- BaCa3Si8 [R32]: SCAN (remark: doubtful: it includes the strain energy of another functional's geometry) mixing enthalpy with respect to P4332 BaSi2 and P4332 CaSi2 11.81 meV per atom
- orthorhombic BaCaSi4 (barium calcium silicide) [C2221]: DFT (LDA) (remark: doubtful: it includes the strain energy of another functional's geometry) mixing enthalpy with respect to P4332 BaSi2 and P4332 CaSi2 8.449 meV per atom